Compound	Space group	Method	Average nearest-neighbor distance at the 6-coordinate Sn site [Å]
SnCrAgS$_4$	P2/m, no. 10	DFT-PBEsol	2.562